{"formula": "gas-phase reaction HfCpF3 → HfCpF2 + F", "xc": "PBE0-D3(BJ)", "Hf-F bond distance to the departing ligand in the reactant complex [angstrom]": 1.905, "total Wiberg-Mayer bond order to the leaving ligand": 0.83, "reciprocal of the compliance constant of the bond that breaks [N/m]": 397, "total Bader charge of the departing ligand in the reactant complex [e]": -0.72, "electronic dissociation energy with fragments kept at their geometries in the reactant [kJ/mol]": 669}
{"formula": "gas-phase reaction HfF → Hf + F", "xc": "PBE0-D3(BJ)", "remark": "spin-orbit coupling is treated only roughly", "Hf-F bond distance to the departing ligand in the reactant complex [angstrom]": 1.850, "total Wiberg-Mayer bond order to the leaving ligand": 1.03, "reciprocal of the compliance constant of the bond that breaks [N/m]": 472, "total Bader charge of the departing ligand in the reactant complex [e]": -0.72, "electronic dissociation energy with fragments kept at their geometries in the reactant [kJ/mol]": 656}